Simulation summary

Q: What does B3LYP-D4/C-PCM give for the aqueous cleavage of the Si-O bond of Si(OSiH3)2(OH)-OSiH3 (a cluster model of SiO2) by H2PO4⁻ (3 further explicit waters, etchant at 1 mol/L, associative path) (remark: this method missed its lab check)?
A: The Gibbs energy rise at 25 °C (between the two points that set ωB97M-V's barrier) is 60.8 kJ/mol.

Q: What does B3LYP-D4/C-PCM give for aqueous hydrolysis of the silicon–nitrogen bond by H2O in silicon nitride modeled as the Si(NH2)F2-NH2 cluster (3 additional explicit water molecules, pure water, associative mechanism) (remark: this method missed its lab check; ωB97M-V's Si-N barriers are far below those from measured etch rates)?
A: The Gibbs energy rise at 25 °C (between the two points that set ωB97M-V's barrier) is 37.8 kJ/mol.

Task: estimate the B3LYP-D4/C-PCM result for the aqueous oxidation of the Si-Si bond of Si(OH)-Si across the dimer of a nine-atom cage cut from Si(100) and capped with H (a cluster model of silicon) by H2O2 (stepwise oxidative pathway, 1 M etchant, 3 added explicit waters) (remark: this method missed its lab check).
Answer: Gibbs energy rise at 25 °C (between the two points that set ωB97M-V's barrier) 88.4 kJ/mol

Q: What does B3LYP-D4/C-PCM give for the aqueous cleavage of the Zn-O bond of Zn(OH)(H2O)2-OGa(OH)2(H2O) (a cluster model of an oxide of In, Ga, Zn or Sn, such as IGZO or ITO) by water (model with 3 extra explicit waters, bond hydrolysis in pure water) (remark: this method missed its lab check; the metal has fewer neighbors than in many solids, so may react far more easily than its film; the metal may hold too few waters; ωB97M-V's barriers on metals are below measured ones; forms with a further bridge, which can be much lower, were left out)?
A: The Gibbs energy rise at 25 °C (between the two points that set ωB97M-V's barrier) is 38.4 kJ/mol.

Task: estimate the B3LYP-D4/C-PCM result for the aqueous cleavage of the Si-O bond of Si(OH)2F-OSiH3 (a cluster model of SiO2) by HF with HCl (3 further explicit waters, etchant at 1 mol/L, its parts already together, associative path) (remark: this method missed its lab check).
Answer: Gibbs energy rise at 25 °C (between the two points that set ωB97M-V's barrier) 48.1 kJ/mol

Task: estimate the B3LYP-D4/C-PCM result for the aqueous cleavage of the As-O bond of As(OH)2-OAs(OH)2 (a cluster model of the native oxide of a III-V compound of As) by OH⁻ (3 added explicit waters, c(etchant) = 1 mol/L, along the associative path) (remark: this method missed its lab check).
Answer: Gibbs energy rise at 25 °C (between the two points that set ωB97M-V's barrier) 65.6 kJ/mol

Task: estimate the B3LYP-D4/C-PCM result for the aqueous cleavage of the Si-H bond of Si(OSiH3)2(SiH3)-H (a cluster model of silicon's native oxide) by F⁻ (3 added explicit waters, c(etchant) = 1 mol/L, along the associative path) (remark: this method missed its lab check).
Answer: Gibbs energy rise at 25 °C (between the two points that set ωB97M-V's barrier) 95.0 kJ/mol

Q: What does B3LYP-D4/C-PCM give for the aqueous cleavage of the Hf-N bond of Hf(NH2)3-NHHf(NH2)3 (a cluster model of a nitrogen-rich nitride of Hf) by water (model with 3 extra explicit waters, bond hydrolysis in pure water) (remark: this method missed its lab check; the metal has fewer neighbors than in many solids, so may react far more easily than its film; the metal may hold too few waters; ωB97M-V's barriers on metals are below measured ones; forms with a further bridge, which can be much lower, were left out)?
A: The Gibbs energy rise at 25 °C (between the two points that set ωB97M-V's barrier) is 39.2 kJ/mol.

Q: What does B3LYP-D4/C-PCM give for F⁻-promoted Si–O bond hydrolysis of the SiO2 cluster model SiF3-OSiH3 in water (3 added explicit waters, c(etchant) = 1 mol/L, along the associative path) (remark: this method missed its lab check)?
A: The Gibbs energy rise at 25 °C (between the two points that set ωB97M-V's barrier) is 46.8 kJ/mol.

Task: estimate the B3LYP-D4/C-PCM result for the aqueous cleavage of the Zn-O bond of Zn(OH)(H2O)2-OZn(OH)(H2O)2 (a cluster model of an oxide of In, Ga, Zn or Sn, such as IGZO or ITO) by HF2⁻ (3 further explicit waters, etchant at 1 mol/L, a path on which the metal first binds the new group) (remark: this method missed its lab check; the metal has fewer neighbors than in many solids, so may react far more easily than its film; the metal may hold too few waters; ωB97M-V's barriers on metals are below measured ones; forms with a further bridge, which can be much lower, were left out).
Answer: Gibbs energy rise at 25 °C (between the two points that set ωB97M-V's barrier) 46.2 kJ/mol

Q: What does B3LYP-D4/C-PCM give for the aqueous cleavage of the Ti-N bond of Ti(OOH)(OH)2-NHTi(OH)3 (a cluster model of titanium nitride in peroxide) by H2O2 (keeping its O-O bond) (plus 3 explicit H2O, etchant conc. 1 M, route beginning with attachment of the incoming group to the metal) (remark: this method missed its lab check; the metal has fewer neighbors than in many solids, so may react far more easily than its film; the metal may hold too few waters; ωB97M-V's barriers on metals are below measured ones; forms with a further bridge, which can be much lower, were left out)?
A: The Gibbs energy rise at 25 °C (between the two points that set ωB97M-V's barrier) is 43.6 kJ/mol.

Q: What does B3LYP-D4/C-PCM give for the aqueous cleavage of the Si-Cl bond of SiCl2(OH)-Cl by OH⁻ (3 further explicit waters, etchant at 1 mol/L, associative path) (remark: this method missed its lab check)?
A: The Gibbs energy rise at 25 °C (between the two points that set ωB97M-V's barrier) is 71.1 kJ/mol.

Task: estimate the B3LYP-D4/C-PCM result for the cleavage of the Ge–O bond by H2O2 (O–O bond retained) in water for the Ge(OH)2F-OGe(OH)3 cluster model of GeO2 (3 added explicit waters, c(etchant) = 1 mol/L, along the associative path) (remark: this method missed its lab check).
Answer: Gibbs energy rise at 25 °C (between the two points that set ωB97M-V's barrier) 27.1 kJ/mol

Task: estimate the B3LYP-D4/C-PCM result for the Si–O bond-breaking reaction between HF and the borosilicate glass model anion Si(OH)3-OB(OH)3⁻ under aqueous conditions (3 added explicit waters, c(etchant) = 1 mol/L, along the associative path) (remark: this method missed its lab check).
Answer: Gibbs energy rise at 25 °C (between the two points that set ωB97M-V's barrier) 78.2 kJ/mol

Task: estimate the B3LYP-D4/C-PCM result for the aqueous cleavage of the Si-O bond of Si(OH)3-OH by water (helped by H3PO4) (3 further explicit waters, etchant at 1 mol/L, associative path) (remark: this method missed its lab check).
Answer: Gibbs energy rise at 25 °C (between the two points that set ωB97M-V's barrier) 75.3 kJ/mol

Task: estimate the B3LYP-D4/C-PCM result for the aqueous cleavage of the Zr-N bond of Zr(OH)3-NHZr(OH)3 (a cluster model of the oxidised surface of a nitride of Zr) by HF with H3O⁺ (3 further explicit waters, etchant at 1 mol/L, its parts already together, a path on which the metal first binds the new group) (remark: this method missed its lab check; rough, as its top isn't a saddle; the metal has fewer neighbors than in many solids, so may react far more easily than its film; the metal may hold too few waters; ωB97M-V's barriers on metals are below measured ones; forms with a further bridge, which can be much lower, were left out).
Answer: Gibbs energy rise at 25 °C (between the two points that set ωB97M-V's barrier) 51.4 kJ/mol

Task: estimate the B3LYP-D4/C-PCM result for F⁻-mediated aqueous Si–N bond hydrolysis in the Si(NH2)2(OH)-NHSiH3 cluster model of SiN_x (3 added explicit waters, c(etchant) = 1 mol/L, along the associative path) (remark: this method missed its lab check; ωB97M-V's Si-N barriers are far below those from measured etch rates).
Answer: Gibbs energy rise at 25 °C (between the two points that set ωB97M-V's barrier) 74.9 kJ/mol

Task: estimate the B3LYP-D4/C-PCM result for aqueous-phase Si–O bond cleavage by H2O in a Si(CH3)2(OH)-OSi(OH)3 cluster model of low-k organosilicate glass (3 additional explicit water molecules, pure water, associative mechanism) (remark: this method missed its lab check).
Answer: Gibbs energy rise at 25 °C (between the two points that set ωB97M-V's barrier) 135.0 kJ/mol

Task: estimate the B3LYP-D4/C-PCM result for the aqueous cleavage of the Si-Si bond of Si(OH)3-SiH3 (a cluster model of silicon) by HF (3 further explicit waters, etchant at 1 mol/L, associative path) (remark: this method missed its lab check).
Answer: Gibbs energy rise at 25 °C (between the two points that set ωB97M-V's barrier) 90.8 kJ/mol

Q: What does B3LYP-D4/C-PCM give for HF-mediated Ti–O bond scission in the TiO2 model cluster TiF3-OTi(OH)3 in water (plus 3 explicit H2O, etchant conc. 1 M, route beginning with attachment of the incoming group to the metal) (remark: this method missed its lab check; rough, as its top isn't a saddle; the metal has fewer neighbors than in many solids, so may react far more easily than its film; the metal may hold too few waters; ωB97M-V's barriers on metals are below measured ones; forms with a further bridge, which can be much lower, were left out)?
A: The Gibbs energy rise at 25 °C (between the two points that set ωB97M-V's barrier) is 43.7 kJ/mol.

Q: What does B3LYP-D4/C-PCM give for the aqueous cleavage of the Si-O bond of Si(CH3)3-OSiH3 (a cluster model of a low-k organosilicate) by acetic acid (3 added explicit waters, c(etchant) = 1 mol/L, along the associative path) (remark: this method missed its lab check)?
A: The Gibbs energy rise at 25 °C (between the two points that set ωB97M-V's barrier) is 122.6 kJ/mol.

Task: estimate the B3LYP-D4/C-PCM result for the silicon nitride wet-etch step in which water, aided by H3PO4, cleaves the Si–N bond of Si(OH)2-NH in the ring cluster model Si(OH)2NH(SiH2NH)2 in aqueous solution (3 added explicit waters, c(etchant) = 1 mol/L, along the associative path) (remark: this method missed its lab check; ωB97M-V's Si-N barriers are far below those from measured etch rates).
Answer: Gibbs energy rise at 25 °C (between the two points that set ωB97M-V's barrier) 37.1 kJ/mol

Task: estimate the B3LYP-D4/C-PCM result for hydrolysis of the Ge–O bond in the GeO2 cluster model GeCl(OH)2-OGeH3 by H2O in aqueous solution (3 additional explicit water molecules, pure water, associative mechanism) (remark: this method missed its lab check).
Answer: Gibbs energy rise at 25 °C (between the two points that set ωB97M-V's barrier) 29.8 kJ/mol

Q: What does B3LYP-D4/C-PCM give for the ethylenediamine-assisted reaction Si(GeH3)(OH)2-GeH3 + H2O (aq, Si-Ge cleavage, SiGe cluster model) (3 added explicit waters, c(etchant) = 1 mol/L, along the associative path) (remark: this method missed its lab check; ωB97M-V's barriers for Ge and SiGe are far above those from measured etch rates)?
A: The Gibbs energy rise at 25 °C (between the two points that set ωB97M-V's barrier) is 42.9 kJ/mol.

Q: What does B3LYP-D4/C-PCM give for H3PO4-mediated Si–N bond scission in the SiCN model cluster Si(OH)3-N(CH3)2 in water (3 added explicit waters, c(etchant) = 1 mol/L, along the associative path) (remark: this method missed its lab check; ωB97M-V's Si-N barriers are far below those from measured etch rates)?
A: The Gibbs energy rise at 25 °C (between the two points that set ωB97M-V's barrier) is 19.0 kJ/mol.

Task: estimate the B3LYP-D4/C-PCM result for cleavage of the Si–O bond in Si(CH3)(OH)2-OSi(OH)3, a molecular model of low-k organosilicate glass, by the F⁻ ion in water (3 added explicit waters, c(etchant) = 1 mol/L, along the associative path) (remark: this method missed its lab check).
Answer: Gibbs energy rise at 25 °C (between the two points that set ωB97M-V's barrier) 68.5 kJ/mol

Q: What does B3LYP-D4/C-PCM give for the aqueous cleavage of the Si-N bond of Si(NH2)3-NHSi(NH2)3 (a cluster model of silicon nitride) by HF2⁻ (3 further explicit waters, etchant at 1 mol/L, associative path) (remark: this method missed its lab check; probably overstates the barrier, as another protonated group would leave first; ωB97M-V's Si-N barriers are far below those from measured etch rates)?
A: The Gibbs energy rise at 25 °C (between the two points that set ωB97M-V's barrier) is 50.5 kJ/mol.

Task: estimate the B3LYP-D4/C-PCM result for cleavage of the Si–C bond in Si(OSiH3)2(OH)-CH3, a molecular model of low-k organosilicate glass, by the F⁻ ion in water (3 added explicit waters, c(etchant) = 1 mol/L, along the associative path) (remark: this method missed its lab check).
Answer: Gibbs energy rise at 25 °C (between the two points that set ωB97M-V's barrier) 196.5 kJ/mol

Task: estimate the B3LYP-D4/C-PCM result for the aqueous cleavage of the Si-N bond of Si(OH)3-N(SiH3)2 (a cluster model of silicon nitride) by NH2OH (by its O) (3 added explicit waters, c(etchant) = 1 mol/L, along the associative path) (remark: this method missed its lab check; ωB97M-V's Si-N barriers are far below those from measured etch rates).
Answer: Gibbs energy rise at 25 °C (between the two points that set ωB97M-V's barrier) 92.0 kJ/mol

Q: What does B3LYP-D4/C-PCM give for the aqueous cleavage of the Si-Si bond of Si(SiH3)(PH2)(OH)-SiH3 (a cluster model of silicon with phosphorus) by water (3 additional explicit water molecules, pure water, associative mechanism) (remark: this method missed its lab check)?
A: The Gibbs energy rise at 25 °C (between the two points that set ωB97M-V's barrier) is 117.5 kJ/mol.

Task: estimate the B3LYP-D4/C-PCM result for the aqueous reaction SiF3-N(SiH3)2 + H2F3⁻ (Si–N scission, SiN_x cluster model) (3 added explicit waters, c(etchant) = 1 mol/L, along the associative path) (remark: this method missed its lab check; ωB97M-V's Si-N barriers are far below those from measured etch rates).
Answer: Gibbs energy rise at 25 °C (between the two points that set ωB97M-V's barrier) 39.3 kJ/mol

Task: estimate the B3LYP-D4/C-PCM result for the breaking of the Si-C bond in a cluster model of SiC or SiCO, SiF3-CH2CH2SiH3, by H2O in the aqueous phase (3 additional explicit water molecules, pure water, associative mechanism) (remark: this method missed its lab check).
Answer: Gibbs energy rise at 25 °C (between the two points that set ωB97M-V's barrier) 154.2 kJ/mol